Compound, Space group, Case, Functional, Remark, Result, observed
SnSi₃C₄, No. 215, -0.8% axial strain in the [111] direction, DFT (r2SCAN), -, lowest optical phonon at the zone centre (negative if imaginary) 228.2 cm⁻¹; mean electronic relative permittivity 7.322; long-wavelength refractive index (mean over directions) 2.706, -
wurtzite LiBr, -, -, DFT (PBE), -, lowest optical phonon at the zone centre (negative if imaginary) 44.38 cm⁻¹, -
W₃MoO₁₂, No. 25, -, DFT (PBEsol), -, lowest optical phonon at the zone centre (negative if imaginary) -215.4 cm⁻¹, -
PdFe₂, No. 194, -, SevenNet-l3i5 (machine-learned potential), -, lowest optical phonon at the zone centre (negative if imaginary) -109.6 cm⁻¹, -
ScInN₂, No. 31, +0.8% axial strain in the [001] direction, r2SCAN+D3(BJ), -, lowest optical phonon at the zone centre (negative if imaginary) 98.13 cm⁻¹; mean electronic relative permittivity 6.335; long-wavelength refractive index (mean over directions) 2.517, -
GaAlP₂, No. 156, -1.6% axial strain in the [0001] direction, DFT (r2SCAN), -, lowest optical phonon at the zone centre (negative if imaginary) 95.64 cm⁻¹, -
LaYSc2O6, P4/mmm, -, DFT (PBEsol), -, lowest optical phonon at the zone centre (negative if imaginary) -211.4 cm⁻¹, -
Th₂Zn, No. 140, -, PET-OMat-S (machine-learned potential), -, lowest optical phonon at the zone centre (negative if imaginary) 44.18 cm⁻¹, -
Pb4SSe2Te, Cm, -, GFN1-xTB (tight binding), -, lowest optical phonon at the zone centre (negative if imaginary) 25.17 cm⁻¹, -
purple plague (AuAl2), Fm-3m, +1% uniaxial strain along [111], PET-OMAD-S (machine-learned potential), -, lowest optical phonon at the zone centre (negative if imaginary) 216.9 cm⁻¹, -
SnSi₄C₇, No. 174, -, GFN1-xTB (tight binding), -, lowest optical phonon at the zone centre (negative if imaginary) -133.5 cm⁻¹, -
alpha-Ti, No. 194, -, PET-MAD-S 1.6 (machine-learned potential), -, lowest optical phonon at the zone centre (negative if imaginary) 118.2 cm⁻¹, -
HfCrC2, P4/mmm, -, MACE-MPA-0 (machine-learned potential), not the ground state, lowest optical phonon at the zone centre (negative if imaginary) -226.7 cm⁻¹, -
Al₄Se₃S, No. 156, -, PBE+D3(BJ), -, lowest optical phonon at the zone centre (negative if imaginary) 22.17 cm⁻¹; mean electronic relative permittivity 6.538, -
Cd₃Y₂Pb₃, No. 187, -, PET-OMat-S (machine-learned potential), -, lowest optical phonon at the zone centre (negative if imaginary) -44.66 cm⁻¹, -
Ge₂Y₂Te₅, No. 164, "(0001) biaxial strain, ε_∥ = +1.5%, ε_⊥ = 0", rVV10, -, lowest optical phonon at the zone centre (negative if imaginary) -58.95 cm⁻¹, -
KScTi2O6, I-42m, -, DFT (PBE), -, lowest optical phonon at the zone centre (negative if imaginary) -198.7 cm⁻¹, -
GaAl₂Sb₃, No. 156, pressure: 4 GPa, PET-OMat-S (machine-learned potential), -, lowest optical phonon at the zone centre (negative if imaginary) 38.28 cm⁻¹, -
anatase-type ZrO₂, -, -, DFT (PBEsol), -, lowest optical phonon at the zone centre (negative if imaginary) 121.8 cm⁻¹; mean electronic relative permittivity 4.476; long-wavelength refractive index (mean over directions) 2.116; birefringence (extraordinary less ordinary index) -0.048, "ZrO2 (baddeleyite, P21/c): size of the birefringence 0.07 (single crystal, at 589 nm); ZrO2 (phase not stated): electronic permittivity 4.84, refractive index 2.2 (mean index)"
LiZnN, F-43m, -, DFT (PBEsol), -, lowest optical phonon at the zone centre (negative if imaginary) 340.5 cm⁻¹, -
HfSSe, No. 156, -2.4% (0001) biaxial strain, MACE-MPA-0+D3(BJ) (machine-learned potential), -, lowest optical phonon at the zone centre (negative if imaginary) 133.7 cm⁻¹, -
Cd₃CoS₄, No. 38, -, PET-OMat-S (machine-learned potential), -, lowest optical phonon at the zone centre (negative if imaginary) 45.24 cm⁻¹, -
HfCl₄, No. 13, -, PBE+D3(BJ), -, lowest optical phonon at the zone centre (negative if imaginary) 39.46 cm⁻¹; mean electronic relative permittivity 3.241; long-wavelength refractive index (mean over directions) 1.800, -
Al2AsSb, R3m, +0.8% biaxial strain in the (0001) plane, DFT (PBE), -, lowest optical phonon at the zone centre (negative if imaginary) 60.18 cm⁻¹, -